Ga8Mg7Y6O28 [P-1, triclinic] was studied in r2SCAN meta-GGA, where its net magnetic moment μ equals 0.00 Bohr magnetons per atom.